We ran LDA on the Co-doped Σ9 (114)[11̄0] symmetric tilt grain boundary in fcc Ir (substituting for Ir, 3.19 solute atoms per nm²) (remark: a lower structure may exist) and found that its local magnetic moment on the Co solute is 1.04 μB.